First-principles data

When an O atom (bonded to 1 In, 1 Ga and 2 Zn at 1.98 to 2.27 Å) in amorphous InGaZnO4 with a low mass density of 5.24 g cm⁻³ (defect-free, quenched sample 1) is calculated with r2SCAN with semicore states (remark: such values missed their lab check; a learned potential made the glass), the ¹⁷O quadrupolar coupling constant C_Q is -4.26 MHz.